Computed values

[r2SCAN] (100) Ni8Co4Fe surface [C2/m], 11.7 Å film: E_vac − E_F = 4.46 eV
[r2SCAN] (010) FeSc3C4 surface [Immm], 6.5 Å film: E_vac − E_F = 4.12 eV
[r2SCAN+rVV10] (101) In2Ir surface [I4/mcm], 8.5 Å film: E_vac − E_F = 4.58 eV
[HSE06] (110) Au2ZrMg3 surface [Pmc21], 8.1 Å film: E_vac − E_F = 3.67 eV